Q: What does transition-state theory on r²SCAN+rVV10 (no better than guessing on published processes) give for the initial uptake of bis(ethylcyclopentadienyl)ruthenium after the inhibitor hexamethyldisilazane (100 Pa; a layer with a one-molecule gap in each cell wherever it stays) on pristine Ru(0001) compared with an amorphous Si3N4 surface carrying 4.3 NH2 and 4.3 NH groups per nm² (10 Pa precursor partial pressure) (remark: this method missed its lab check on sticking probabilities; first steps on ideal surfaces, not a film's selectivity; one patch of a glass that a learned potential made; the slab has a lower form; this approach missed its lab check on selectivity; uptake on Ru(0001) may be too high; uptake on Si3N4 is rough)?
A: The lg of the substrate-to-substrate uptake rate ratio, Ru(0001) divided by Si3N4, T = 150 °C is 24.2, the lg of the substrate-to-substrate uptake rate ratio, Ru(0001) divided by Si3N4, T = 250 °C is 20.6 and the lg of the substrate-to-substrate uptake rate ratio, Ru(0001) divided by Si3N4, T = 350 °C is 18.1.